With r²SCAN+rVV10, we obtain for a single Cu adatom at a B step (with a triangular microfacet) of Zr(0001) (remark: this method missed its lab check on barriers; the slab's magnetism may be an artefact) an upper-terrace surface diffusion activation energy, hop mechanism of 0.087 eV, an activation energy for adatom hopping along the foot of the step of 0.298 eV, a step-descent barrier by hopping, from the upper step edge of 0.818 eV, an Ehrlich–Schwoebel barrier for hopping (step-descent saddle energy minus terrace saddle energy) of 0.703 eV, an E$_{ex}$ for descent of the step (from the upper edge) of 0.303 eV and an excess energy of the exchange-descent transition state over the terrace-diffusion transition state of 0.188 eV.
Calculations on a single Ti adatom at a close-packed step of Pt(100) with PBEsol (remark: the same calculation in r2SCAN+rVV10 missed its lab check on barriers; the adatom is metastable, as it's lower once it enters or rearranges the surface) yield an upper-terrace surface diffusion activation energy, hop mechanism of 1.361 eV, an activation energy for adatom hopping along the foot of the step of 0.962 eV, a step-descent barrier by hopping, from the upper step edge of 1.554 eV, an Ehrlich–Schwoebel barrier for hopping (step-descent saddle energy minus terrace saddle energy) of 0.485 eV, an E$_{ex}$ for descent of the step (from the upper edge) of 0.465 eV and an excess energy of the exchange-descent transition state over the terrace-diffusion transition state of -0.604 eV.
Calculations on one Cr adatom at the A step of Rh(111), the step with a square microfacet with PBEsol (remark: the same calculation in r2SCAN+rVV10 missed its lab check on barriers) yield an upper-terrace surface diffusion activation energy, hop mechanism of 0.191 eV, an activation energy for adatom hopping along the foot of the step of 0.550 eV, a step-descent barrier by hopping, from the upper step edge of 0.563 eV, an Ehrlich–Schwoebel barrier for hopping (step-descent saddle energy minus terrace saddle energy) of 0.538 eV, an E$_{ex}$ for descent of the step (from the upper edge) of 0.348 eV and an excess energy of the exchange-descent transition state over the terrace-diffusion transition state of 0.323 eV.
Calculations on an isolated Nb adatom at a close-packed step edge of Mo(110) with RPBE (remark: the same calculation in r2SCAN+rVV10 missed its lab check on barriers) yield an upper-terrace surface diffusion activation energy, hop mechanism of 0.457 eV, an activation energy for adatom hopping along the foot of the step of 0.549 eV, a step-descent barrier by hopping, from the upper step edge of 1.435 eV, an Ehrlich–Schwoebel barrier for hopping (step-descent saddle energy minus terrace saddle energy) of 1.371 eV, an E$_{ex}$ for descent of the step (from the upper edge) of 0.687 eV and an excess energy of the exchange-descent transition state over the terrace-diffusion transition state of 0.623 eV.
With r²SCAN+rVV10, we obtain for Pt/Pd(111) (single adatom, B step, triangular microfacet) (remark: this method missed its lab check on barriers; the adatom is metastable, as it's lower once it enters or rearranges the surface; the slab's magnetism may be an artefact) an upper-terrace surface diffusion activation energy, hop mechanism of 0.170 eV, an activation energy for adatom hopping along the foot of the step of 0.654 eV, a step-descent barrier by hopping, from the upper step edge of 0.733 eV, an Ehrlich–Schwoebel barrier for hopping (step-descent saddle energy minus terrace saddle energy) of 0.582 eV, an E$_{ex}$ for descent of the step (from the upper edge) of 0.154 eV and an excess energy of the exchange-descent transition state over the terrace-diffusion transition state of 0.003 eV.
Calculations on Au/Ti(0001) (single adatom, B step, triangular microfacet) with RPBE (remark: the same calculation in r2SCAN+rVV10 missed its lab check on barriers) yield an upper-terrace surface diffusion activation energy, hop mechanism of 0.096 eV, an activation energy for adatom hopping along the foot of the step of 0.216 eV, a step-descent barrier by hopping, from the upper step edge of 0.550 eV, an Ehrlich–Schwoebel barrier for hopping (step-descent saddle energy minus terrace saddle energy) of 0.419 eV, an E$_{ex}$ for descent of the step (from the upper edge) of 0.443 eV and an excess energy of the exchange-descent transition state over the terrace-diffusion transition state of 0.312 eV.
With PBEsol, we obtain for Ni/Mg(0001) (single adatom, B step, triangular microfacet) (remark: the same calculation in r2SCAN+rVV10 missed its lab check on barriers; the adatom is metastable, as it's lower once it enters or rearranges the surface) an upper-terrace surface diffusion activation energy, hop mechanism of 0.127 eV, an activation energy for adatom hopping along the foot of the step of 0.316 eV, a step-descent barrier by hopping, from the upper step edge of 0.602 eV and an Ehrlich–Schwoebel barrier for hopping (step-descent saddle energy minus terrace saddle energy) of 0.475 eV.
With RPBE, we obtain for one Ti adatom at the A step of Ir(111), the step with a square microfacet (remark: the same calculation in r2SCAN+rVV10 missed its lab check on barriers) an upper-terrace surface diffusion activation energy, hop mechanism of 0.393 eV, an activation energy for adatom hopping along the foot of the step of 0.690 eV, a step-descent barrier by hopping, from the upper step edge of 0.693 eV, an Ehrlich–Schwoebel barrier for hopping (step-descent saddle energy minus terrace saddle energy) of 0.437 eV, an E$_{ex}$ for descent of the step (from the upper edge) of 0.762 eV and an excess energy of the exchange-descent transition state over the terrace-diffusion transition state of 0.506 eV.
Calculations on Ta/Al(111) (single adatom, B step, triangular microfacet) with r²SCAN+rVV10 (remark: this method missed its lab check on barriers; the adatom is metastable, as it's lower once it enters or rearranges the surface; it may sink or react before it hops) yield an upper-terrace surface diffusion activation energy, hop mechanism of 0.187 eV.
With PBEsol, we obtain for an isolated Hf adatom at a close-packed step edge of Cu(100) (remark: the same calculation in r2SCAN+rVV10 missed its lab check on barriers; the adatom is metastable, as it's lower once it enters or rearranges the surface) an upper-terrace surface diffusion activation energy, hop mechanism of 0.626 eV, an activation energy for adatom hopping along the foot of the step of 0.351 eV, a step-descent barrier by hopping, from the upper step edge of 1.454 eV, an Ehrlich–Schwoebel barrier for hopping (step-descent saddle energy minus terrace saddle energy) of 1.050 eV, an E$_{ex}$ for descent of the step (from the upper edge) of 0.289 eV and an excess energy of the exchange-descent transition state over the terrace-diffusion transition state of -0.115 eV.
Calculations on a single In adatom at a B step (with a triangular microfacet) of Ag(111) with r²SCAN+rVV10 (remark: this method missed its lab check on barriers) yield an upper-terrace surface diffusion activation energy, hop mechanism of 0.041 eV, an activation energy for adatom hopping along the foot of the step of 0.250 eV, a step-descent barrier by hopping, from the upper step edge of 0.324 eV, an Ehrlich–Schwoebel barrier for hopping (step-descent saddle energy minus terrace saddle energy) of 0.289 eV, an E$_{ex}$ for descent of the step (from the upper edge) of 0.083 eV and an excess energy of the exchange-descent transition state over the terrace-diffusion transition state of 0.049 eV.
Calculations on a single Ti adatom at an A step (with a square microfacet) of Re(0001) with PBEsol (remark: the same calculation in r2SCAN+rVV10 missed its lab check on barriers) yield an upper-terrace surface diffusion activation energy, hop mechanism of 0.130 eV, an activation energy for adatom hopping along the foot of the step of 0.367 eV, a step-descent barrier by hopping, from the upper step edge of 0.707 eV, an Ehrlich–Schwoebel barrier for hopping (step-descent saddle energy minus terrace saddle energy) of 0.741 eV, an E$_{ex}$ for descent of the step (from the upper edge) of 0.872 eV and an excess energy of the exchange-descent transition state over the terrace-diffusion transition state of 0.906 eV.